Calculated properties

| Formula | Space group | Method | Enthalpy of formation [eV/atom] |
|---|---|---|---|
| InNaO6Si2 clinopyroxene | - | r2SCAN | -2.64 |
| tetragonal CdCs2SnTe4 | I-42m | r2SCAN+rVV10 | -0.82 |
| trigonal SeTeTi | P3m1 | r2SCAN+rVV10 | -1.07 |
| spinel MnSc2Se4 | - | r2SCAN | -1.68 |
| hexagonal NiSb3Zr5 | P63/mcm | r2SCAN | -0.80 |
| orthorhombic Nb2TaW2 | Cmcm | r2SCAN | -0.05 |
| orthorhombic GeHfIr | Pnma | r2SCAN | -0.90 |
| rhombohedral CrMn3Se6 | R-3 | r2SCAN | -0.76 |